Simulation summary

Calculations on a surface Ti atom (bonded to 5 N, and to S of the adsorbate; level with the adsorbate-free surface's top heavy atom) beside reacted SOCl2 (split into OS (on Ti) and 2 × Cl (on Ti)) on bare TiN(100) surface (coverage 0.86 per nm²) with PBEsol ΔSCF on r2SCAN+rVV10 geometries (remark: its lab check passed, but had no case like this; other products may be lower) yield a core-level Ti 2p3/2 binding-energy shift (relative to the substrate's own line) of 0.19 eV.

With PBEsol ΔSCF on r2SCAN+rVV10 geometries, we obtain for a surface Ti atom (bonded to 8 Si, and to Cl and W of the adsorbate; level with the adsorbate-free surface's top heavy atom; one of 2 alike) beside intact adsorbed WCl5 on clean (001)-oriented C54 TiSi2 surface (coverage 0.64 per nm²) (remark: its lab check passed, but had no case like this; the thin slab distorts; the surface is metastable, as it has a lower form; at best metastable, as a reacted form is lower) a core-level Ti 2p3/2 binding-energy shift (relative to the substrate's own line) of 0.62 eV.